According to PBEsol, Na2LaSbS4 (P2/m) has a volume of 23.6 A^3/atom.
According to PBEsol, IrBiP (P21/c) has a volume of 19.6 A^3/atom.